| formula | system | method | remark | net Rh loading per cycle at T = 100 °C [atoms/nm²] | net Rh loading per cycle at T = 200 °C [atoms/nm²] | net Rh loading per cycle at T = 300 °C [atoms/nm²] |
|---|---|---|---|---|---|---|
| thermal ALD of Rh on Rh(100) from Rh(acac)(cod), then NH3 | doses: 10 Pa for 2 s then 100 Pa for 10 s, with 5 s purges, acac: acetylacetonate, cod: 1,5-cyclooctadiene | a mean-field microkinetic model on rev-vdW-DF2 (worse than guessing on published processes) | this model missed its lab check; the model has no sink for the precursor's carbon, so any that stays limits growth; saturation is unsure, as dense layers rebuild the surface; no growth of Rh, with solid C favoured; that may be false, as this functional puts deposition too far uphill | 0.00 | 0.00 | 0.00 |